DFT results

We ran SevenNet-0 (machine-learned potential) on Ga₃ScO₆ (R3) and found that its G_VRH is 72.56 GPa, its E_Hill is 193.1 GPa, its C11 is 319.4 GPa, its C12 is 162.9 GPa, its C13 is 120.5 GPa and its C33 is 279.4 GPa.
We ran DFT-PBE on Au substituting for Zn (site 3 of 5) in Zn5S4Se (Cm) (1 in 15) and found that its unit-cell parameter a is 6.739 angstrom, its lattice parameter b is 3.891 angstrom, its c is 16.16 angstrom, its mean dopant-site bond length (CN = 4) is 2.509 angstrom and its change in cell volume per atom is 0.867 %.
We ran DFT-PBEsol on W incorporated on the In sublattice in rock-salt InN (sublattice concentration 1/16) (remark: doubtful) and found that its DOS within ~0.4 eV of EF is 0.244 states/eV per atom.
When a sheet of skippenite (Bi₂Se₂Te) (1-layer-thick film) is calculated with PET-OMAD-S+D3(BJ) (machine-learned potential), the cleavage energy Ecl is 0.67 J/m².
When Ni₃PtSi₄ (Pm) is calculated with DFT-PBEsol, the unit-cell parameter a is 5.213 angstrom, the lattice parameter b is 3.417 angstrom and the c is 5.660 angstrom.
We ran DFT-PBEsol on ordered Hf₀.₇₅Zr₀.₂₅O₂ (I-42m) and found that its unit-cell parameter a is 5.036 angstrom and its c is 10.28 angstrom.
When a neutral Te antisite on the W site (next to 3 S and 3 Te) in ordered WS₀.₅Se₀.₅Te (P3m1) (24 atoms per supercell) is calculated with r2SCAN+rVV10, the computed max. energy gap near EF is 0.267 eV and the computed energy of the lowest unoccupied state relative to the highest occupied state is 0.000 eV.
When a neutral vacant Se site (next to 3 Mo) in ordered Mo₀.₅W₀.₅Se₂ (P-6m2) (24 atoms per supercell) is calculated with PBE+D3(BJ), the average nearest-neighbor outward relaxation at the defect site is -0.046 angstrom and the maximum atomic displacement in the host lattice is 0.056 angstrom.
When the (010) surface of HfZrO4 (P21/m) (3.6 Å film) is calculated with HSE06@PBE, the electron affinity χ is 1.71 eV.
When the (11-20) surface of In3P2As (P3m1) (6.3 Å film) is calculated with DFT (LDA), the electron affinity χ is 4.88 eV.
We ran DFT-PBEsol on the (010) surface of AuLiTe4 (P2/c) (4.4 Å film) and found that its mean NN distance is 2.608 angstrom, its height difference between the highest and lowest nuclei in the film is 3.439 angstrom and its min. internuclear distance is 2.582 angstrom.
We ran PBE+D3(BJ) on a sheet of Fe2PBr (P4mm) (1 layer) (remark: doubtful) and found that its vacuum work function is 5.48 eV.
When ordered Cs₀.₅K₀.₅TlO (P-1) is calculated with DFT-PBEsol, the cell volume per atom is 25.7 Å³/atom.
We ran DFT-r2SCAN on ZnMg₅O₆ (C2/m) and found that its computed max. energy gap near EF is 4.529 eV and its computed energy of the lowest unoccupied state relative to the highest occupied state is 4.529 eV.
When a neutral Pt antisite on the Si site (next to 4 Hf, 3 Pt and 3 Si) in PtHfSi₂ (Pmn2₁) (32 atoms per supercell) is calculated with DFT-PBEsol, the average nearest-neighbor outward relaxation at the defect site is 0.036 angstrom and the maximum atomic displacement in the host lattice is 0.215 angstrom.
We ran DFT-r2SCAN on ordered In₀.₂₅Ga₀.₂₅Al₀.₅Sb (I-42m) and found that its unit-cell parameter a is 6.269 angstrom and its c is 12.48 angstrom.
When the (010) FeCo surface (Cmme) (slab thickness = 5.9 Å) is calculated with DFT-PBEsol, the DOS within ~0.2 eV of EF is 1.044 states/eV per atom, the DOS spin polarization near EF is -62.23 % and the largest single-site spin moment (m_max) is 2.660 μ_B.
When a sheet of TiAsCl (P3m1) (3 monolayers) is calculated with DFT-PBEsol (remark: doubtful), the ionization potential is 5.03 eV.
We ran PBE+SOC on the (001) fcc Pt surface (slab thickness = 9.9 Å) and found that its vacuum work function is 5.59 eV. In experiments on Pt (fcc, Fm-3m), the work function is 5.65 eV (polycrystal).
We ran PW91 on the (110) CoFeB surface (Fmmm) (slab thickness = 7.1 Å) and found that its magnetization M is 1.02 Bohr magnetons per atom.
We ran DFT-PBE on the (001) NiPdGe surface (P4/nmm) (slab thickness = 12.4 Å) and found that its vacuum work function is 4.12 eV.
We ran DFT-PBE on Hg incorporated on the Al sublattice (site 1 of 2) in Al₄Li₉ (P-1) (sublattice concentration 1/8) (remark: doubtful: it includes the strain energy of another functional's geometry) and found that its substitutional energy is -0.36 eV.
When ZrGa2 (Cmmm) is calculated with PET-OMat-S (machine-learned potential), the E_form is -0.57 eV per atom.
When the (001) surface of SrAg2Hg (Cmcm) (11.3 Å film) is calculated with RPBE, the DOS within ~0.2 eV of EF is 0.457 states/eV per atom.